crystal & case & theory & remark & result \\
\hline
aqueous cleavage of the Si-O bond of SiF-O at a corner of the cube Si8O12, whose other corners bear H (a cluster model of SiO2) by water & 3 further explicit waters, in pure water, associative path & ωB97M-V/SMD//B3LYP-D4 & this method missed its lab check & relative electronic energy of TS1 (Si–O bond forming, separated reactants = 0) -5.0 kJ/mol; electronic energy of INT (adduct) relative to infinitely separated reactants -5.9 kJ/mol; E_elec of transition state TS2 (Si–O cleavage with 2-fold H transfer) relative to the sum of the isolated reactant energies 31.1 kJ/mol \\
the aqueous cleavage of the In-As bond of In(OH)2(H2O)-AsH2 (a cluster model of InAs) by HF & 4 further explicit waters, etchant at 1 mol/L, a path on which the metal first binds the new group & ωB97M-V/SMD//B3LYP-D4 & this method missed its lab check; no saddle was found, so a constrained structure stands in for it; includes the metal's uptake of water; the metal may hold too few waters & relative electronic energy of TS1 (In–F bond forming, separated reactants = 0) -53.3 kJ/mol \\
breaking of the In-P bond in a cluster model of InP, InCl2(H2O)-PH2, on reaction with HF in the aqueous phase & 3 further explicit waters, etchant at 1 mol/L, a path on which the metal first binds the new group & ωB97M-V/SMD//B3LYP-D4 & this method missed its lab check; includes the metal's uptake of water; the metal may hold too few waters & H-transfer TS1 electronic energy relative to the reactant asymptote 4.5 kJ/mol; electronic energy of the first intermediate relative to the separated reactants (with the bond whole and no new group other than water on the metal) -55.7 kJ/mol \\
cleavage of the silicon–bromine bond by aqueous F⁻ on a halogen-etched silicon surface modeled as a Si(SiH3)3–Br cluster & 1 further explicit water, etchant at 1 mol/L, associative path & ωB97M-V/SMD//B3LYP-D4 & this method missed its lab check; no saddle was found, so a constrained structure stands in for it; with so few waters the separated reactants lie too high, so the etchant seems too reactive & relative electronic energy of TS1 (Si–F bond forming, separated reactants = 0) -26.6 kJ/mol; electronic energy of TS2 (Si-Br bond cleavage) relative to the separated reactants -128.0 kJ/mol \\